First-principles data

Calculations on a neutral Zn vacancy (14-fold site) in Pd4Zn2GaSn (space group P4/mmm) (32-atom cell, from the pure elements) with DFT-HSE06 (remark: doubtful: it includes the strain energy of another functional's geometry) yield a formation energy E_f of 0.92 eV.
Calculations on a WTaN(100) slab (space group P4/nmm, No. 129) (6.1-Å-thick slab) with SevenNet-0 (machine-learned potential) yield an E_surf of 2.76 J/m².
With PET-MAD-S 1.6 (machine-learned potential), we obtain for sulfur substituting for carbon (S(C)) in Hf3CP (space group Cmcm, No. 63) (sublattice concentration 1/6) a substitution energy E_sub of -0.15 eV.
With DFT-PBEsol, we obtain for a η-trimanganese dinitride(110) slab (7.9-Å-thick slab) (remark: not the ground state) a net magnetization of 1.27 μB/atom.
Calculations on a (100) surface slab of Cu2Ba2O3 (thickness t ≈ 13 Å (ordered-cell indices), Pb substitution at the outermost Ba sites) with DFT-HSE06 yield a theoretical lowest direct bandgap of 2.099 eV.
With HSEsol, we obtain for Si2Sb2TeS5 (space group P1, No. 1) a theoretical E_gap of 1.30 eV.
Calculations on a neutral selenium vacancy (V(Se)) (next to 1 Cd and 3 Zn) in Zn4Cd3Se7 (space group R3, No. 146) (28-atom simulation cell) with DFT-HSE06 yield a theoretical largest energy gap near the Fermi level of 1.968 eV and a theoretical occupied-unoccupied gap of 1.968 eV.
Calculations on a ZnSr2NAs(100) slab (space group P21/m, No. 11) (13.0-Å-thick slab) with PBEsol+U yield an electron affinity χ of 1.82 eV.
Calculations on a MoW(111) slab (space group Fd-3m, No. 227) (10.9-Å-thick slab) with r²SCAN+SOC yield a work function of 4.17 eV.
Calculations on PtZr3N (space group Cmcm, No. 63) with PET-OMAD-S (machine-learned potential) yield a B_0 of 162 GPa.
With r²SCAN+SOC, we obtain for a Ru2TaGe(100) slab (space group I4/mmm, No. 139) (8.3-Å-thick slab) an electronic density of states near the Fermi level (within about 0.2 eV) of 0.793 states/eV per atom.
With HISS, we obtain for AgScSrSSe2 (space group Cmcm, No. 63) a theoretical E_gap of 2.34 eV.
With DFT-HSE06, we obtain for Sr10TeSSe8 (space group Cmmm) a formation energy of -2.22 eV/atom.
With optB86b-vdW, we obtain for cadmium substituting for gallium (Cd(Ga)) in GaZnMg6 (space group Amm2, No. 38) (sublattice concentration 1/8) an electronic density of states near the Fermi level (within about 0.4 eV) of 0.378 states/eV per atom.
With DFT-HSE06, we obtain for the (010) surface of In2MnZr2S6 (space group C2/m) (16.3 Å film) (remark: not the ground state) an E_surf of 0.74 J/m².
With vdW-DF-cx, we obtain for a Sn4MgTe5(11-20) slab (space group R-3m, No. 166) (6.6-Å-thick slab) a work function of 4.46 eV.
With DFT-r2SCAN, we obtain for Ge substituting for Si (site 3 of 3) in NbSi7C8 (space group P-4m2) (1 in 14) an a-axis length of 6.271 Å, a lattice constant c of 4.453 Å, an average distance from the impurity site to the 4 nearest atoms of 1.963 Å and a relative change in volume per atom of 0.911 %.
Calculations on a Ni4PdFe(100) slab (space group C2/m, No. 12) (11.3-Å-thick slab) with DFT-r2SCAN yield an E_surf of 2.39 J/m².
Calculations on phosphorus substituting for zinc (P(Zn)) (site 1 of 2) in alpha-trizinc divanadate (sublattice concentration 1/6) with DD-RSH-CAM (remark: doubtful: the k-mesh, or the interpolation on it, may be too coarse) yield a theoretical occupied-unoccupied gap of 0.728 eV.
With DFT-r2SCAN, we obtain for AuCu3Rb4O8 (space group Cm, No. 8) (remark: doubtful) a direction-averaged hole mass m_h (harmonic mean) of 2.494 m_e.
Calculations on a (010) surface slab of Sc3Sb2Te (thickness ≈ 12 Å, indexed as {110} in the underlying cubic cell) with HSE03 yield a theoretical E_gap of 0.00 eV.
Calculations on a (110) surface slab of Cr3W (roughly 8 angstroms thick) with DFT-r2SCAN yield an electronic density of states near the Fermi level (within about 0.2 eV) of 0.966 states/eV per atom.
Calculations on silicon substituting for antimony (Si(Sb)) (site 2 of 2) in Al5As2Sb3 (space group Cm, No. 8) (sublattice concentration 1/9) with DFT-HSE06 yield a theoretical largest energy gap near the Fermi level of 1.112 eV and a theoretical occupied-unoccupied gap of 0.000 eV.
With mBEEF, we obtain for a CrB-type YGe(110) slab (15.8-Å-thick slab) an electronic density of states near the Fermi level (within about 0.2 eV) of 0.604 states/eV per atom.